formula	case	method	distance from Gd to its nearest bonded neighbor at the lowest-energy domain-wall site [Å]	q<sub>Bader</sub>(Gd) at the most stable domain-wall site [e]	shortest Gd bond length in the preferred domain [Å]	Bader atomic charge of Gd in the domain where it is most stable [e]
180° domain wall on (110) in ferroelectric orthorhombic Pca2_1 Hf<sub>0.5</sub>Zr<sub>0.5</sub>O<sub>2</sub> with Gd substituted for Hf at the wall	tetragonal pattern reversed, polar layers in register, cation planes alternating along c, charge -1, defect at (0, 0, 0) in the non-polar parent cell, one defect per 74 Å² of wall	r2SCAN+rVV10	2.19	2.20	2.18	2.20